Simulation summary

r2SCAN run on Ba₃Ga₃Si in Imm2 finished: single-crystal elastic constant C11 = 69.4 GPa, single-crystal elastic constant C12 = 18.7 GPa, single-crystal elastic constant C13 = 12.8 GPa, single-crystal elastic constant C22 = 65.5 GPa, single-crystal elastic constant C23 = 19.3 GPa, single-crystal elastic constant C33 = 43.7 GPa
r2SCAN+rVV10 run on C₈H₈CoN₄O₂S₂ in P2₁/c finished: calculated bandgap = 1.41 eV
r2SCAN run on Ti₅Ir₄In in P4/mmm finished: ωp = 3.54 eV, vF,rms = 3.71 ×10⁵ m/s, bulk resistivity × electron mean free path = 16.2 ×10⁻¹⁶ Ω m², smallest principal plasma frequency = 2.48 eV, largest principal plasma frequency = 3.97 eV, product of bulk resistivity and mean free path (ρ0λ) along the optimal axis = 13.1 ×10⁻¹⁶ Ω m²
r2SCAN run on TaNiPd₂ in Pmmn finished: Ta 5d contribution to N(EF) in states per eV per Ta atom = 0.69, Ni 3d contribution to N(EF) in states per eV per Ni atom = 0.53, Pd 4d contribution to N(EF) in states per eV per Pd atom = 0.19